Computed values

monoclinic CdSr₂Ca₂O₅ (cadmium strontium calcium oxide) in Cm was studied in PBEsol+D3 (remark: doubtful: it includes the strain energy of another functional's geometry), where its mixing enthalpy with respect to C2/m CdSr₄O₅ and C2/m CdCa₄O₅ equals 17.60 meV/atom.